## Al8GeP7 (space group Cm), close pair
PBE results
remark: doubtful
pairwise interaction energy ΔE_int (positive = repulsive): -0.714 eV

## Pt2Pd4GeSi2 (space group Amm2)
PBE results
a-axis lattice constant: 3.625 Å
b lattice parameter: 11.02 Å
lattice constant c: 6.771 Å
volumetric mass density: 11.60 g/cm3
avg. NN distance r_NN: 2.470 Å
smallest interatomic separation: 2.379 Å

## S3SnZn (space group R3c), neutral Zn vacancy, 30-atom cell
HSE06 results
calculated highest occupied to lowest unoccupied eigenvalue gap: 0.000 eV

## Al2AsP (space group P3m1)
HSE06 results
calculated largest eigenvalue gap in the neighborhood of the Fermi level: 2.522 eV
calculated highest occupied to lowest unoccupied eigenvalue gap: 2.522 eV